Task: estimate the HSE06 hybrid DFT result for a two-dimensional crystal of Sn<sub>3</sub>GeS<sub>4</sub> (remark: doubtful: it includes the strain energy of another functional's geometry).
Answer: alloy formation energy referenced to the corresponding GeS and SnS sheets 3.719 meV per atom